HISS gives Ga substituting for As near the interface of Al2O3 with As-terminated GaAs(001) (1.5 Å into the GaAs from interface 2, the lower As-terminated (001) face of GaAs against Al2O3, at a site bonded to 1 Al + 1 As + 2 Ga) (remark: one site in one model; shallow levels aren't counted; includes a wider rearrangement of the stack) a stable charge with the Fermi level at the VBM of GaAs of 2 e and a stable charge with the Fermi level at the CBM of GaAs of -2 e.